Calculated properties

barium niobium tin oxide (Ba₃Nb₂SnO₉) [P3̄m1] ((101̄0) in-plane biaxial strain of +1%) was studied in DFT (LDA), where its density of states N(E) averaged over approximately EF ± 0.4 eV equals 0.289 states/eV per atom. Within vdW-DF-cx, Sr₂Mg₂SiSn [P2₁/m] (constrained to the Sr₂Mg₂SiGe lattice) is found to have a density of states N(E) averaged over approximately EF ± 0.4 eV of 0.204 states/eV per atom. brownmillerite Fe₂Sr₂O₅ [Pbcm] (uniaxially strained by +1.6% along [010]) was studied in DFT-r2SCAN, where its density of states N(E) averaged over approximately EF ± 0.4 eV equals 0.186 states/eV per atom, its spin polarization near EF equals -71.68 %, its largest local spin magnetic moment μ_spin equals 3.884 Bohr magnetons, its strain energy equals 0.475 meV per atom and its tension-positive uniaxial stress equals 0.724 GPa. As measured, unstrained Fe2Sr2O5 (Pnma) has an ordered moment of 4.5 μB (for Fe, 77 K). Within DFT-HSE06, yttrium sulfide (Y₅S₇) [C2/m] is found to have a density of states N(E) averaged over approximately EF ± 0.4 eV of 0.127 states/eV per atom. Within N12, ZrHfSe₂Te₂ [P3̄m1] is found to have a density of states N(E) averaged over approximately EF ± 0.4 eV of 0.258 states/eV per atom. barium iron oxide (Ba₂FeO₅) [I4mm] (UUD spin structure) was studied in SOGGA (remark: doubtful: the average over energy may be far from the value at the Fermi level itself, and can even change the other way), where its density of states N(E) averaged over approximately EF ± 0.4 eV equals 0.451 states/eV per atom. CeFe₂Zn₃ intermetallic [P6/mmm] was studied in MS-B86bl (remark: doubtful), where its density of states N(E) averaged over approximately EF ± 0.4 eV equals 1.442 states/eV per atom and its largest local spin magnetic moment μ_spin equals 2.476 Bohr magnetons. Co2NiIr2Al5 [P1] (P1 order) was studied in DFT-r2SCAN (remark: doubtful: a missing or small moment may come from starting with too little spin, or none), where its density of states N(E) averaged over approximately EF ± 0.4 eV equals 0.387 states/eV per atom. FeCu₃ intermetallic [Cmcm] was studied in SCAN+rVV10, where its density of states N(E) averaged over approximately EF ± 0.4 eV equals 0.598 states/eV per atom and its largest local spin magnetic moment μ_spin equals 3.095 Bohr magnetons. CaAg2Se4 [I41/a] (at 2 GPa) was studied in DFT-r2SCAN, where its density of states N(E) averaged over approximately EF ± 0.4 eV equals 0.296 states/eV per atom. Within DFT (LDA), FeCo4Pt6Rh [Pmm2] is found to have a density of states N(E) averaged over approximately EF ± 0.4 eV of 1.288 states/eV per atom, a spin polarization near EF of -32.93 % and a largest local spin magnetic moment μ_spin of 2.803 Bohr magnetons. Ti3Se5 [C2/c] (+3.6% uniaxial strain along [010], other dimensions held) was studied in DFT-r2SCAN, where its density of states N(E) averaged over approximately EF ± 0.4 eV equals 0.716 states/eV per atom, its strain energy equals 9.408 meV per atom and its tension-positive uniaxial stress equals 4.175 GPa. Hg₂Mg₂S₃Se [C2/m] was studied in DFT (LDA), where its density of states N(E) averaged over approximately EF ± 0.4 eV equals 0.202 states/eV per atom. Sc4Hf2TlIn [P4/mmm] (+1.5% biaxial strain in the (001) plane, other dimensions held) was studied in r2SCAN+SOC, where its density of states N(E) averaged over approximately EF ± 0.4 eV equals 0.969 states/eV per atom. SnGeSi₇C₃ [Cm] ((001) in-plane biaxial strain of -4.5%) was studied in DFT-r2SCAN, where its density of states N(E) averaged over approximately EF ± 0.4 eV equals 0.164 states/eV per atom, its strain energy equals 46.84 meV per atom and its mean biaxial stress (tension positive) equals -11.47 GPa. Cu2GeS3 [Cm] (Cm order) was studied in DFT-PBEsol, where its density of states N(E) averaged over approximately EF ± 0.4 eV equals 0.361 states/eV per atom and its relative energy E_rel (reference: Cc ordering) equals 77.21 meV per atom.